First-principles data

Q: What does DFT-PBEsol give for diffusion of the Si vacancy along the coincidence interface of tetragonal MoSi2(110) with Ta-terminated WC-type TaN(0001) (matched at 4:9 surface cells, rotated by 0.1°, TaN strained by 2.8% and 2.5%) (remark: the same calculation in r2SCAN missed its lab check; an idealized interface)?
A: The migration barrier in the easiest direction minus the bulk's, plus the segregation energy is -0.75 eV.

Q: What does RPBE give for diffusion of the Si self-interstitial along the coincidence interface of tetragonal WSi2(110) with N-terminated TiN(111) (periodic interface cell with 4:9 surface cells, 0.2° between the lattices, TiN strain 1.2% × 0.4%) (remark: the same calculation in r2SCAN missed its lab check; an idealized interface)?
A: The migration barrier in the easiest direction minus the bulk's, plus the segregation energy is -4.83 eV.

Task: estimate the DFT (r2SCAN) result for diffusion of the Si vacancy along the coincidence interface of tetragonal MoSi2(110) with Ti-terminated TiN(111) (periodic interface cell with 4:9 surface cells, 0.1° between the lattices, TiN strain 0.9% × 0.6%) (remark: this method missed its lab check; an idealized interface).
Answer: migration barrier in the easiest direction minus the bulk's, plus the segregation energy 0.12 eV